[rVV10] BN [No. 42]: ΔE relative to P63/mmc = 1.72 meV per atom
[HSEsol] InTi2N [No. 160] (remark: doubtful: it includes the strain energy of another functional's geometry): ΔE relative to P63/mmc = 25.35 meV per atom
[optB86b-vdW] LaAl3 [Pm-3m]: ΔE relative to P63/mmc = 143.4 meV per atom